Calculations on MgTiO$_3$ (#99) with hybrid DFT (HSE06) yield a computed lowest direct bandgap of 4.977 eV. In the lab, MgTiO3 (geikielite, R-3) shows a band gap of 3.7 eV.